Simulation summary

| compound | symmetry | method | result |
|---|---|---|---|
| ordered BeMgSe0.5Te1.5 | P-4m2 | PBEsol | shear modulus (Hill average) 18.37 GPa; Young's modulus (Hill average) 49.01 GPa; elastic constant C11 83.15 GPa; elastic constant C12 21.10 GPa; elastic constant C13 38.97 GPa |
| Zr2Ru | P-3m1 | PET-MAD-S 1.6 (machine-learned potential) | shear modulus (Hill average) 46.22 GPa; Young's modulus (Hill average) 123.5 GPa; elastic constant C11 182.7 GPa; elastic constant C12 100.5 GPa; elastic constant C13 102.5 GPa; elastic constant C33 157.6 GPa |
| Fr2Na3Cl5 | C2/m | PET-MAD-S 1.6 (machine-learned potential) | shear modulus (Hill average) 8.20 GPa; Young's modulus (Hill average) 21.48 GPa; highest zone-centre vibration of the computed cell 175.8 cm⁻¹; Poisson's ratio (Hill average) 0.310; longitudinal speed of sound in a polycrystal 2.843 km/s; transverse speed of sound in a polycrystal 1.493 km/s |
| LiNbRhTl | F-43m | PET-MAD-S 1.6+D3(BJ) (machine-learned potential) | shear modulus (Hill average) 37.87 GPa; Young's modulus (Hill average) 104.4 GPa; elastic constant C11 165.4 GPa; elastic constant C12 131.0 GPa; elastic constant C44 63.75 GPa; Poisson's ratio (Hill average) 0.378 |